crystal & case & functional & remark & result \\
\hline
N on O's site with added F near the interface of amorphous SiO2 on amorphous InGaZnO4 (model 2) & 3.5 Å into the amorphous InGaZnO4 from interface 1 & HSE06 hybrid DFT & one site in one model; shallow levels aren't counted; includes a wider rearrangement of the stack; its depth differs with its charge & stable charge with the Fermi level at the VBM of amorphous InGaZnO4 6 e \\
excess chlorine atom in a-W2C & in one cell, at the most stable site, with nearby atoms W 2.36, W 2.36, W 2.44, W 2.50, C 2.63, W 2.88 Å away, without zero-point energy & r2SCAN meta-GGA & not checked against measurements; a site's energy may be too low, if the glass itself settled; a most stable site has a host atom moved to another place, and a lower one may have been missed; a learned potential made the glass & solution energy at the most stable site (per atom, from Cl2 gas) 1.24 eV \\
interstitial H in amorphous In-Si oxide (In:Si = 5:1) & mean over sites & HISS & a learned potential made the glass; not checked against measurements; some of its traps are shallow in r2SCAN, and may ionise in a larger cell & energy as a hydroxyl beside two trapped electrons less that as a hydride (charge -1) -0.60 eV \\
GaN & beryllium substitutional on gallium adjacent to an indium substitutional on gallium (Be_Ga–In_Ga), charge 0, spin 1/2, about C1 symmetry, nucleus: N with 3 Ga at 1.94 Å, with the most spin & HSE06 hybrid DFT & - & net p spin on the atom (in its PAW sphere) 0.514 electrons \\
reaction Cu(Me-amd)* → Cu* + Me-amd* on Al-terminated θ-CuAl2(001) precovered with 6.8 CH3 per nm² & 1.46 nm² cell, Me-amd: N,N'-dimethylacetamidinate & r2SCAN+rVV10//rev-vdW-DF2 & the same calculation in rev-vdW-DF2 missed its lab check on clean surfaces' barriers; the surface itself rearranges; the layer rearranges into a higher form than its reference, and a lower one may exist; the saddle has no imaginary mode on a rigid slab & activation barrier from the adsorbed reactant 0.43 eV \\
Ge(100)-(2×1), with one H on each dimer atom & reaction Ge-H* + Hf(NEtMe)4 → Ge-NEtMe* + HfH(NEtMe)3 (ligand's swap with surface hydrogen), 1.28 nm² cell & HSE06-D3(BJ)//r2SCAN+rVV10 & not checked against measurements; crowded by its periodic images & activation barrier (from the adsorbed state) 1.02 eV; transition-state energy (relative to the separated reactants) -0.03 eV; reverse barrier (from the adsorbed products) 0.29 eV \\
AlN & gallium substitutional on aluminum adjacent to an yttrium substitutional on aluminum (Ga_Al–Y_Al), charge +1, spin 1/2, about C1 symmetry, nucleus: Y with 5 N at 2.14 to 2.85 Å, part of the defect, 2.2 Å from the atom with the most spin & PBEsol on HSE06 geometries & the isotropic part lacks core polarization & isotropic ⁸⁹Y hyperfine coupling a 9.62 MHz; axial ⁸⁹Y hyperfine coupling b (A∥ = a + 2b) -11.3 MHz \\
monoclinic Ga2O3 & rhenium substitutional on gallium (Re_Ga), charge +2, spin 1, on the Ga site with 6 O at a mean 2.00 Å, about C1 symmetry, nucleus: Re with 6 O at 1.88 to 2.05 Å, part of the defect and with the most spin & r2SCAN on HSE06 geometries & - & net spin on the atom (in its Voronoi cell) 1.467 electrons \\
amorphous Si3N4 with 4.3 NH2 and 4.3 NH per nm² & etch step (*N)SiF3 + H2O(g) → *NH + SiF3(OH)(g) (H2O breaking the last Si-N back bond; once the site has reacted with 2 HF), at the Si that starts bonded to F at 1.57, F at 1.58, F at 1.59 and N at 1.68 Å, whose 1.68 Å bond breaks, 1.16 nm² cell & rev-vdW-DF2//r2SCAN+rVV10 & not checked against measurements; its edge-sharing tetrahedra may be unusually reactive; one patch of a glass that a learned potential made; one site of one small amorphous model; the reference surface relaxed to a lower form; the surface is metastable, as it has a lower form & reaction energy (from the separated reactants to the separated products) -0.48 eV \\
reaction Ru(CH3)Cp(CO)2(g) + 23/4 NH3(g) → Ru(s) + 23/4 HCN(g) + 2 CO(g) + 37/4 H2(g) + 1/4 CH4(g) & - & rev-vdW-DF2 & this method missed its lab check, putting depositions too far uphill & electronic reaction energy 13.42 eV; reaction free energy with each gas at 1 bar (200 °C) 4.45 eV; reaction free energy with each gas at 1 bar (300 °C) 3.05 eV; reaction free energy with each gas at 1 bar (400 °C) 1.62 eV \\
m-HfO2 & carbon substitutional on oxygen adjacent to an oxygen vacancy (C_O–V_O), 4-fold Hf-coordinated O site (mean distance 2.20 Å) and 3-fold Hf-coordinated O site (mean distance 2.08 Å), total magnetic moment 0 μB for q = +2 and 1 μB for q = +1, metastable configuration for q = +1 & HSE06 hybrid DFT & it has rearranged away from the named sites; one charge is never the lowest (negative U); one vibration describes it poorly; from an extrapolated curve; such barriers missed their lab check, and real ones can be far lower & classical capture barrier from the configuration-coordinate curves (electron capture at charge +2) 0.01 eV \\
interstitial Ru inside the layer in free-standing monolayer 2H-MoS2 & - & dielectric-dependent range-separated hybrid r2SCAN & the same atoms are lower as another defect; such values missed their lab check & transition level above valence band (+1/0) 0.74 eV; transition level below conduction band (+1/0) 2.01 eV; transition level relative to the vacuum level (+1/0) -5.92 eV; transition level above valence band (0/-1) 2.96 eV; transition level below conduction band (0/-1) -0.21 eV; transition level relative to the vacuum level (0/-1) -3.70 eV \\
interstitial O near the interface of amorphous Al2O3 on amorphous InGa3Zn2O8 & 0.2 Å into the amorphous Al2O3 from interface 1, bonded to 1 Ga + 1 O at charge +1, bonded to 2 Ga + 1 Zn at charge -2 & TASK & one site in one model; a metastable level in HSE06; its depth differs with its charge; the same calculation in HSE06 missed its lab check & transition level above valence band of amorphous InGa3Zn2O8 (0/-1) 1.15 eV; transition level above valence band of amorphous InGa3Zn2O8 (-1/-2) 0.94 eV \\
the reaction Si3H8* → SiH3SiH2SiH2* + H* on Si-terminated CoSi2(111) precovered with 1.3 iPr-amd per nm² & 1.49 nm² cell, iPr-amd: N,N'-diisopropylacetamidinate & r2SCAN+rVV10//rev-vdW-DF2 & not checked against measurements & reaction energy (each species adsorbed separately) -1.37 eV \\
amorphous GeSe & reaction Ge-Se + HCl → Ge-Cl + H-Se of one molecule with one Ge-Se bond, mean over 3 typical bonds & rev-vdW-DF2 on r2SCAN+rVV10 geometries & barely checked against measurements; a learned potential made the glass; probably about 0.2 eV too low, to judge by coupled cluster on molecules; many such bonds gave no path; at some sites the attacked bond doesn't fully break; at some sites a higher saddle may lie on the way & transition-state energy (relative to the free gas and the empty glass) 0.84 eV; activation barrier (from the molecule's lowest state beside the bond) 0.68 eV \\
OH-terminated α-cristobalite SiO2(101) with 4.9 single Si-OH groups per nm² & band of the O-H stretch of OH bonded to Si (one mode per cell) at the reacting site after the step O-H* + SiH2I2 → O-SiH2I* + HI, 1.6 nm² per periodic cell & r2SCAN+rVV10 & the product may have lower forms & mean length of the stretching bonds 0.960 Å; Cartesian force constant between the bond's two atoms (along the bond) 50.4 eV/Å² \\